DFT results

Calculations on an N atom (in C9H24HfN3; bonded to 2 C and Hf, and to Al of the surface; one of 2 alike) of the adsorbed product of the step O-H* + Hf(NEtMe)4 → O-Hf(NEtMe)3* + HNEtMe on α-Al2O3(0001) with mixed termination after chlorination, 5.1 terminal Cl and 5.1 bridging OH per square nanometre (coverage 0.73 per nm²) with r2SCAN+rVV10 (remark: the product may have lower forms) yield a distance from N to its nearest bonded C neighbour of 1.48 Å, a maximum bond distance r_max(N–C) of 1.51 Å, a r(N-Hf) of 2.30 Å, a nitrogen–aluminum bond distance to the surface of 1.91 Å and a height above the topmost non-hydrogen atom of the adsorbate-free surface of -0.2 Å.